Simulation summary

formula, symmetry, theory, remark, result
RbBa2TaO5, Immm, r2SCAN, doubtful, hole effective mass (harmonic mean over directions) 3.409 m_0
Ge3Si7, R3m, GFN1-xTB (tight binding), -, hole effective mass (harmonic mean over directions) 0.247 m_0; arithmetic mean of the Voigt and Reuss shear moduli 42.08 GPa; Young's modulus (Voigt–Reuss–Hill average) 107.5 GPa; elastic stiffness c11 143.6 GPa; elastic stiffness c12 52.83 GPa
NaCu2PSe4, I-42m, r2SCAN+D3(BJ), -, hole effective mass (harmonic mean over directions) 0.745 m_0
Cd2SiGePSbAs2, P1, GLLB-SC, -, hole effective mass (harmonic mean over directions) 0.104 m_0
LiCuIn2Te4, I-42m, PBEsol, -, hole effective mass (harmonic mean over directions) 0.164 m_0; arithmetic mean of the Voigt and Reuss shear moduli 15.29 GPa; Young's modulus (Voigt–Reuss–Hill average) 40.36 GPa; elastic stiffness c11 51.09 GPa; elastic stiffness c12 30.96 GPa
InAl2Ga3N6, P1, PBEsol, -, hole effective mass (harmonic mean over directions) 0.580 m_0; arithmetic mean of the Voigt and Reuss shear moduli 98.99 GPa; Young's modulus (Voigt–Reuss–Hill average) 251.5 GPa; frequency of the highest optical mode at Γ in the computed cell 721.8 cm⁻¹; enthalpy of mixing ΔH_mix from the P31m end members InGa5N6 and InAl5N6 -0.425 meV per atom; VRH Poisson's ratio 0.271
LiLaYC3O9F, P3m1, TASK, doubtful, hole effective mass (harmonic mean over directions) 1.884 m_0
InGaAl2SbAs3, Cm, LDA, doubtful: the gap is so narrow that the bands may be inverted, hole effective mass (harmonic mean over directions) 0.083 m_0
AsSeCl, P3m1, LDA, -, hole effective mass (harmonic mean over directions) 0.762 m_0
BAl3P3As, P3m1, WC, -, hole effective mass (harmonic mean over directions) 0.331 m_0
Pb3Ga3Ge2SbO14, P321, SG4, -, hole effective mass (harmonic mean over directions) 1.639 m_0
trigonal K2SiH6, -, LDA, -, hole effective mass (harmonic mean over directions) 0.737 m_0; arithmetic mean of the Voigt and Reuss shear moduli 18.71 GPa; Young's modulus (Voigt–Reuss–Hill average) 45.95 GPa; elastic stiffness c11 66.88 GPa; elastic stiffness c12 16.52 GPa